DFT results

Formula & Theory & Remark & Result \\
\hline
oxygen on Pd_ML/Ru(0001) exposed to 1 L O$_2$ at 450 K & kinetic Monte Carlo on BEEF-vdW (VASP) & - & oxygen coverage 0.00 ML \\
O on Ni(111) exposed to 100 L O$_2$ at 250 K & r2SCAN (VASP) & - & ΔE$_{ads}$ for the last O atoms to adsorb -1.40 eV; mean ΔE$_{ads}$ per adsorbed O atom -2.20 eV \\
Si⁰–Si²⁺–O pathway for silicon migration (entry 47, Si–Si distance of 2.36 Å and Si–O–Si angle of 147°) in model A of the interface between (001) silicon and SiO$_2$ & r2SCAN (VASP, relaxed, arrangements: 3) & - & energy change ΔE of the diffusion jump -1.42 eV \\
oxygen on Pd_ML/Pt(111) exposed to 100 L O$_2$ at 300 K & kinetic Monte Carlo on the mean of r2SCAN and BEEF-vdW & a saddle wasn't confirmed & oxygen coverage 0.06 ML \\
O adsorbed on monolayer Pd on Ru/Ir(111) & r2SCAN (our DFT code, four layers) & - & E$_{ad}$ of O at 1/4 ML coverage -0.98 eV; adsorption energy E$_{ads}$ of the O added between 1/4 and 1/2 ML -0.33 eV \\
P dopant occupying void site 2, surrounded by 1 Ti and 4 Si atoms, in the film of amorphous-Ti$_{0.50}$Si$_{0.50}$-on-Si contact sample 1 & r2SCAN (VASP, unrelaxed) & - & ΔE$_{seg}$ (bulk reference) 1.94 eV; change in electron Schottky barrier height 0.08 eV \\
(11-23) grain boundary in Ru with S in hole 1 and S in hole 2 and its roomy atom taken out and its tight atom taken out & r2SCAN (CP2K, on a learned potential's structure, mesh ang: 28, transmission mesh ang: 130) & - & specific resistance γ$_R$ 0.94 fΩ m² \\
Ga_Si in the film at the a-Ti$_{0.50}$(Si,Ge)0.50/Si$_{0.5}$Ge$_{0.5}$ interface (sample 11, site 1, coordination: 2 Ge, 2 Si) & a tunnelling model on r2SCAN (our DFT code, on VASP's structure) & - & log10(contact resistivity in ohm-cm²) -9.25 \\
oxygen on a monolayer of Pt on Ir(111), after 1000 L of O2 at 450 K & kinetic Monte Carlo on r2SCAN (VASP) & - & oxygen coverage 0.00 ML \\
B for Si in plane 3 (site 1, with 4 Si as neighbours) at a contact of amorphous Ti0.50Si0.50 on Si, sample 26 & r2SCAN (VASP, relaxed) & - & ΔE$_{seg}$ (bulk reference) -0.89 eV; change in electron Schottky barrier height 0.332 eV; dopant-induced volume change -11.6 Å3 \\
Σ5(310) grain boundary in Ir with B at interstitial site 1 and C at interstitial site 2 & r2SCAN & - & grain boundary segregation energy per defect -1.73 eV; interfacial energy of the grain boundary -0.67 J/m²; excess volume 0.704 Å; specific resistance γ$_R$ 0.826 fΩ m² \\
O$_2$/Rh(111) with 3/8 ML coadsorbed oxygen (beside the pair) & HSE06 (our DFT code) & - & activation barrier for dissociation of O$_2$ 0.89 eV; O$_2$ adsorption energy (dissociative) -2.13 eV; work function of the surface without the incoming O$_2$ 6.27 eV \\
insertion of SiH$_2$ into the H$_3$Si–SiH$_2$CH$_3$ bond & CCSD(T) at the basis limit & - & insertion TS energy relative to isolated reactants 8.90 kJ mol⁻¹; net energy change from reactants to products -228.72 kJ mol⁻¹; singlet–triplet splitting of the attacking species 92.14 kJ mol⁻¹ \\
Ru (10-14) grain boundary with C at interstitial site 1 & r2SCAN (our DFT code, on a learned potential's structure, transmission mesh ang: 130) & - & specific resistance γ$_R$ 0.66 fΩ m² \\
insertion of SiHCl into the H$_3$Si–SiH$_3$ bond & CCSD(T) at the basis limit & - & insertion TS energy relative to isolated reactants 22.90 kJ mol⁻¹; net energy change from reactants to products -186.19 kJ mol⁻¹; singlet–triplet splitting of the attacking species 148.18 kJ mol⁻¹ \\
O* on -3%-strained Ir_ML/Rh/Ir(111) & r2SCAN (VASP, free layers: 2, k points: 12, layers: 4) & - & E$_{ad}$ of O at 1/4 ML coverage -1.52 eV \\